Calculated properties

amorphous Al2O3-ZrO2 (46 mol% Al2O3, balance ZrO2) was studied in r2SCAN+rVV10 (remark: a learned potential made the glass), where its harmonic heat capacity (500 K) equals 0.739 J/(g K) and its harmonic heat capacity (600 K) equals 0.773 J/(g K).

amorphous Co66Fe20B14 was studied in r2SCAN (remark: a learned potential made the glass), where its harmonic heat capacity (500 K) equals 0.460 J/(g K) and its harmonic heat capacity (600 K) equals 0.467 J/(g K).

Within r2SCAN+rVV10, amorphous Hf56La27Si17 oxynitride with 34% N (remark: a learned potential made the glass) is found to have a harmonic heat capacity (500 K) of 0.343 J/(g K) and a harmonic heat capacity (600 K) of 0.356 J/(g K).

Within r2SCAN+rVV10, amorphous Si52Al36B12 oxide (remark: a learned potential made the glass) is found to have a harmonic heat capacity (500 K) of 1.01 J/(g K) and a harmonic heat capacity (600 K) of 1.07 J/(g K).

amorphous Se39As37Ge24 was studied in r2SCAN+rVV10 (remark: a learned potential made the glass), where its harmonic heat capacity (500 K) equals 0.322 J/(g K) and its harmonic heat capacity (600 K) equals 0.324 J/(g K).

amorphous Zr85La15 oxynitride with 30% N was studied in r2SCAN+rVV10 (remark: a learned potential made the glass), where its harmonic heat capacity (100 K) equals 0.170 J/(g K), its harmonic heat capacity (150 K) equals 0.260 J/(g K), its harmonic heat capacity (200 K) equals 0.329 J/(g K), its harmonic heat capacity (250 K) equals 0.379 J/(g K), its harmonic heat capacity (300 K) equals 0.414 J/(g K) and its harmonic heat capacity (400 K) equals 0.459 J/(g K).

Within r2SCAN+rVV10, amorphous Sn0.1As0.5Sb0.1Te0.3 (remark: a learned potential made the glass) is found to have a harmonic heat capacity (100 K) of 0.191 J/(g K), a harmonic heat capacity (150 K) of 0.219 J/(g K), a harmonic heat capacity (200 K) of 0.231 J/(g K), a harmonic heat capacity (250 K) of 0.238 J/(g K), a harmonic heat capacity (300 K) of 0.241 J/(g K) and a harmonic heat capacity (400 K) of 0.245 J/(g K).

amorphous B56Si22H14O8 (ρ = 1.694 g/cm³) was studied in r2SCAN+rVV10 (remark: a learned potential made the glass), where its harmonic heat capacity (500 K) equals 1.37 J/(g K) and its harmonic heat capacity (600 K) equals 1.47 J/(g K).

Within r2SCAN+rVV10, amorphous Si0.67Zr0.17Al0.09Mg0.07O1.19N0.46 (remark: a learned potential made the glass) is found to have a harmonic heat capacity (100 K) of 0.210 J/(g K), a harmonic heat capacity (150 K) of 0.347 J/(g K), a harmonic heat capacity (200 K) of 0.465 J/(g K), a harmonic heat capacity (250 K) of 0.562 J/(g K), a harmonic heat capacity (300 K) of 0.642 J/(g K) and a harmonic heat capacity (400 K) of 0.759 J/(g K).

amorphous Co65Fe23B6Zr6 was studied in r2SCAN (remark: a learned potential made the glass), where its harmonic heat capacity (500 K) equals 0.420 J/(g K) and its harmonic heat capacity (600 K) equals 0.424 J/(g K).

Within r2SCAN+rVV10, amorphous SnO2-SiO2-In2O3 (26.3 mol% SiO2 and 5.3 mol% In2O3, balance SnO2) (remark: a learned potential made the glass) is found to have a harmonic heat capacity (500 K) of 0.502 J/(g K) and a harmonic heat capacity (600 K) of 0.523 J/(g K).

Within r2SCAN+rVV10, amorphous Y2O3-ZrO2-HfO2 (27.4 mol% Y2O3 and 17.8 mol% HfO2, balance ZrO2) (remark: a learned potential made the glass) is found to have a harmonic heat capacity (100 K) of 0.168 J/(g K), a harmonic heat capacity (150 K) of 0.259 J/(g K), a harmonic heat capacity (200 K) of 0.329 J/(g K), a harmonic heat capacity (250 K) of 0.378 J/(g K), a harmonic heat capacity (300 K) of 0.413 J/(g K) and a harmonic heat capacity (400 K) of 0.456 J/(g K).

Within r2SCAN, amorphous Fe68B18Zr14 (remark: a learned potential made the glass) is found to have a harmonic heat capacity (100 K) of 0.223 J/(g K), a harmonic heat capacity (150 K) of 0.310 J/(g K), a harmonic heat capacity (200 K) of 0.361 J/(g K), a harmonic heat capacity (250 K) of 0.393 J/(g K), a harmonic heat capacity (300 K) of 0.413 J/(g K) and a harmonic heat capacity (400 K) of 0.437 J/(g K).

amorphous Ta2O5/Nb2O5-doped ZrO2 (20.5 mol% Ta2O5 and 3.7 mol% Nb2O5) was studied in r2SCAN+rVV10 (remark: a learned potential made the glass), where its harmonic heat capacity (500 K) equals 0.453 J/(g K) and its harmonic heat capacity (600 K) equals 0.469 J/(g K).

amorphous Fe78Co12B10 was studied in r2SCAN (remark: a learned potential made the glass), where its harmonic heat capacity (100 K) equals 0.239 J/(g K), its harmonic heat capacity (150 K) equals 0.330 J/(g K), its harmonic heat capacity (200 K) equals 0.381 J/(g K), its harmonic heat capacity (250 K) equals 0.411 J/(g K), its harmonic heat capacity (300 K) equals 0.430 J/(g K) and its harmonic heat capacity (400 K) equals 0.451 J/(g K).

Within r2SCAN+rVV10, amorphous As22Ga20Se36S22 (remark: a learned potential made the glass) is found to have a harmonic heat capacity (100 K) of 0.238 J/(g K), a harmonic heat capacity (150 K) of 0.295 J/(g K), a harmonic heat capacity (200 K) of 0.325 J/(g K), a harmonic heat capacity (250 K) of 0.342 J/(g K), a harmonic heat capacity (300 K) of 0.352 J/(g K) and a harmonic heat capacity (400 K) of 0.363 J/(g K).

Within r2SCAN+rVV10, amorphous Si0.32B0.1C0.58 (ρ = 2.629 g/cm³) (remark: a learned potential made the glass) is found to have a harmonic heat capacity (100 K) of 0.162 J/(g K), a harmonic heat capacity (150 K) of 0.337 J/(g K), a harmonic heat capacity (200 K) of 0.509 J/(g K), a harmonic heat capacity (250 K) of 0.663 J/(g K), a harmonic heat capacity (300 K) of 0.792 J/(g K) and a harmonic heat capacity (400 K) of 0.985 J/(g K).

Within r2SCAN+rVV10, amorphous SnO2-In2O3-Al2O3 (20.8 mol% In2O3 and 13.4 mol% Al2O3, balance SnO2) (remark: a learned potential made the glass) is found to have a harmonic heat capacity (500 K) of 0.477 J/(g K) and a harmonic heat capacity (600 K) of 0.494 J/(g K).

Within r2SCAN, amorphous Fe67Y18B15 (remark: a learned potential made the glass) is found to have a harmonic heat capacity (500 K) of 0.436 J/(g K) and a harmonic heat capacity (600 K) of 0.442 J/(g K).

Within r2SCAN+rVV10, amorphous In54Sn31Zr15 oxide (remark: a learned potential made the glass) is found to have a harmonic heat capacity (500 K) of 0.439 J/(g K) and a harmonic heat capacity (600 K) of 0.452 J/(g K).

amorphous Al85Sc15 oxynitride with 50% N was studied in r2SCAN+rVV10 (remark: a learned potential made the glass), where its harmonic heat capacity (100 K) equals 0.207 J/(g K), its harmonic heat capacity (150 K) equals 0.374 J/(g K), its harmonic heat capacity (200 K) equals 0.525 J/(g K), its harmonic heat capacity (250 K) equals 0.649 J/(g K), its harmonic heat capacity (300 K) equals 0.746 J/(g K) and its harmonic heat capacity (400 K) equals 0.880 J/(g K).

Within r2SCAN+rVV10, amorphous Si55B45 oxide (remark: a learned potential made the glass) is found to have a harmonic heat capacity (100 K) of 0.296 J/(g K), a harmonic heat capacity (150 K) of 0.444 J/(g K), a harmonic heat capacity (200 K) of 0.575 J/(g K), a harmonic heat capacity (250 K) of 0.688 J/(g K), a harmonic heat capacity (300 K) of 0.787 J/(g K) and a harmonic heat capacity (400 K) of 0.945 J/(g K).

Within r2SCAN+rVV10, amorphous In48Sn45Ga7 oxide (remark: a learned potential made the glass) is found to have a harmonic heat capacity (500 K) of 0.434 J/(g K) and a harmonic heat capacity (600 K) of 0.447 J/(g K).

Within r2SCAN, amorphous Fe76Si13B9Nb2 (remark: a learned potential made the glass) is found to have a harmonic heat capacity (100 K) of 0.237 J/(g K), a harmonic heat capacity (150 K) of 0.336 J/(g K), a harmonic heat capacity (200 K) of 0.393 J/(g K), a harmonic heat capacity (250 K) of 0.427 J/(g K), a harmonic heat capacity (300 K) of 0.448 J/(g K) and a harmonic heat capacity (400 K) of 0.472 J/(g K).

Within r2SCAN+rVV10, amorphous Y2Hf2O7 (remark: a learned potential made the glass) is found to have a harmonic heat capacity (100 K) of 0.142 J/(g K), a harmonic heat capacity (150 K) of 0.212 J/(g K), a harmonic heat capacity (200 K) of 0.266 J/(g K), a harmonic heat capacity (250 K) of 0.304 J/(g K), a harmonic heat capacity (300 K) of 0.332 J/(g K) and a harmonic heat capacity (400 K) of 0.366 J/(g K).

Within r2SCAN+rVV10, amorphous Sb0.2Te0.2Se0.6 (remark: a learned potential made the glass) is found to have a harmonic heat capacity (100 K) of 0.201 J/(g K), a harmonic heat capacity (150 K) of 0.228 J/(g K), a harmonic heat capacity (200 K) of 0.239 J/(g K), a harmonic heat capacity (250 K) of 0.245 J/(g K), a harmonic heat capacity (300 K) of 0.248 J/(g K) and a harmonic heat capacity (400 K) of 0.252 J/(g K).

amorphous Fe71B21Si8 was studied in r2SCAN (remark: a learned potential made the glass), where its harmonic heat capacity (500 K) equals 0.528 J/(g K) and its harmonic heat capacity (600 K) equals 0.538 J/(g K).

Within r2SCAN+rVV10, amorphous Ge32As20Se28Te20 (remark: a learned potential made the glass) is found to have a harmonic heat capacity (100 K) of 0.205 J/(g K), a harmonic heat capacity (150 K) of 0.243 J/(g K), a harmonic heat capacity (200 K) of 0.262 J/(g K), a harmonic heat capacity (250 K) of 0.271 J/(g K), a harmonic heat capacity (300 K) of 0.277 J/(g K) and a harmonic heat capacity (400 K) of 0.283 J/(g K).

amorphous Ta52Sc26Hf17Si5 oxide was studied in r2SCAN+rVV10 (remark: a learned potential made the glass), where its harmonic heat capacity (500 K) equals 0.401 J/(g K) and its harmonic heat capacity (600 K) equals 0.416 J/(g K).

Within r2SCAN+rVV10, amorphous Al2O3-GeO2 (33.3 mol% Al2O3, balance GeO2) (remark: a learned potential made the glass) is found to have a harmonic heat capacity (100 K) of 0.215 J/(g K), a harmonic heat capacity (150 K) of 0.340 J/(g K), a harmonic heat capacity (200 K) of 0.444 J/(g K), a harmonic heat capacity (250 K) of 0.529 J/(g K), a harmonic heat capacity (300 K) of 0.595 J/(g K) and a harmonic heat capacity (400 K) of 0.688 J/(g K).

amorphous Si0.89B0.06Ca0.05O0.46N0.97 was studied in r2SCAN+rVV10 (remark: a learned potential made the glass), where its harmonic heat capacity (100 K) equals 0.192 J/(g K), its harmonic heat capacity (150 K) equals 0.342 J/(g K), its harmonic heat capacity (200 K) equals 0.479 J/(g K), its harmonic heat capacity (250 K) equals 0.600 J/(g K), its harmonic heat capacity (300 K) equals 0.702 J/(g K) and its harmonic heat capacity (400 K) equals 0.858 J/(g K).

amorphous SiO2-Al2O3-CaO (30.7 mol% CaO and 22.7 mol% Al2O3, balance SiO2) was studied in r2SCAN+rVV10 (remark: a learned potential made the glass), where its harmonic heat capacity (500 K) equals 0.947 J/(g K) and its harmonic heat capacity (600 K) equals 0.998 J/(g K).